Computed values

Formula	Case	Functional	Remark	¹⁷O quadrupole coupling C_Q (eQV_zz/h) [MHz]
low-density non-crystalline InGaZnO4 (mass density 5.24 g/cm³)	O atom (bonded to 2 In and 1 Ga at 1.87 to 2.13 Å), quenched sample no. 7, free of defects	LAK on r2SCAN geometries	such values missed their lab check; a learned potential made the glass	3.08